HfTiS₂Se₂ [C2/m], 2D slab, 4 layers / r²SCAN+D3(BJ) / IP: 5.84 eV
Au₄Ag₅ [I4/mmm] / MACE-MPA-0 (machine-learned potential) / average volume per atom: 18.0 Å^3/atom
BiSeBr, neutral vacant Br site in a sheet, 36-atom cell / DFT (PBEsol) / net spin magnetisation per cell: 0.993 μ_B
T2-Ta₅B₂Si, neutral B self-interstitial, 32-atom cell / DFT (r2SCAN) (remark: doubtful: the result may have an error that comes from the set-up or the analysis) / displacement d_max of the most displaced host atom: 1.547 Å
Sc₂LiAlGa [Pmc2₁] / hybrid DFT (HSE06) / DOS within ~0.4 eV of EF: 0.557 states/eV per atom / alloy formation enthalpy from the P4/mbm parent compounds Sc₂LiGa₂ and Sc₂LiAl₂: -0.893 meV/atom
Cu₂Ag₂TiTe₄ [C2] / DFT (PBEsol) / strong-absorption onset (α = 10 μm⁻¹): 1.378 eV / reflectance (589 nm): 45.15 % / refractive index at a wavelength of 589 nm: 3.408 / imaginary part of the refractive index at 589 nm: 2.329 / refractive index at a wavelength of 193 nm: 1.736 / imaginary part of the refractive index at 193 nm: 2.049
wurtzite InAs [P6₃mc], Cd substitutional on In, 1 in 18 / r²SCAN+rVV10 (remark: doubtful) / energy of substitution: 0.89 eV
LiAg₃Cl₄ (100) [I4̄2m], 14.5 Å film / DFT (r2SCAN) / electron affinity χ: 5.25 eV
BaIn₃Bi [I4mm] / OFR2 (remark: doubtful: it includes the strain energy of another functional's geometry) / E_form: -0.39 eV per atom
shandite-type Pd₃Tl₂S₂, Sn substitutional on Tl (8-fold site), 1 in 8 / DFT (r2SCAN) / unit-cell edge length a: 5.883 Å / c lattice constant: 14.05 Å / average distance from the impurity site to the 8 nearest atoms: 2.922 Å / lattice volume change on a per-atom basis: -0.855 %
PbCd₄Te₅ (100) [Imm2], 4.6 Å film / HSE12 / calculated Eg: 2.93 eV
Sr2In [P31m], neutral In interstitial, 27-atom cell, Sr-rich / DFT (PBEsol) / formation energy E_f: 0.05 eV
AgCuNiSn [R3̄m] / DFT (PBEsol) (remark: without LO-TO splitting) / maximum zone-center phonon frequency (no LO-TO splitting): 190 cm^-1
Ta₃WRu₂, (101) slab, about 9 Å thick ({310} on the underlying cubic axes), with Co for the outermost Ru / DFT (PBEsol) / average nearest-neighbor distance: 2.595 Å / thickness excluding van der Waals radii: 7.647 Å / separation between a replacement atom and the closest atom in the rest of the thin film: 2.438 Å
Mg₃CdSe₄ [P4̄3m], neutral vacant Se site, 32-atom cell, from the pure elements / DFT (LDA) (remark: doubtful: it includes the strain energy of another functional's geometry) / formation energy E_f: 3.87 eV
Co3Ag2PdSb6 [R-3] / PET-OMat-S (machine-learned potential) / average volume per atom: 19.9 Å^3/atom
Pb₅Se₄Te (110) [I4/mmm], 12.4 Å film / DFT (r2SCAN) / surface energy: 0.14 J/m^2
Ta₂Rh₂In, (001) slab, about 8 Å thick (on the ordered crystal's own axes), with V for the outermost Ta / PBEsol+DMFT / maximum dynamically screened moment of a d shell in the paramagnetic state: 2.100 μ_B / maximum equal-time d-shell moment: 2.666 μ_B
SrCaZr₂O₆ [I4̄2m] / MACE-MPA-0+D3(BJ) (machine-learned potential) / average volume per atom: 13.8 Å^3/atom
PdAgF₄, (100) slab, about 11 Å thick ({110} on the underlying tetragonal axes) / DFT (PBEsol) / work function: 6.37 eV
SrMgPdSi₂ (100) [I4̄m2], 6.3 Å film / DFT (r2SCAN) / calculated Eg: 0.00 eV
Nb₂Pd [P4/nmm], Hf substitutional on Nb (next to 13 Nb and 1 Pd), 1 in 16 / DFT (PBEsol) / DOS within ~0.4 eV of EF: 0.865 states/eV per atom
Pd₂AgZn [Fm3̄m], neutral vacant Zn site, 32-atom cell, from the pure elements / DFT (PBEsol) / formation energy E_f: 2.65 eV
Au5Ag5Sn2 [C2/m], Pd substituting for Au (next to 7 Ag, 3 Au and 2 Sn), 1 in 15 / r²SCAN+SOC (remark: doubtful: it includes the strain energy of another functional's geometry) / energy of substitution: -0.41 eV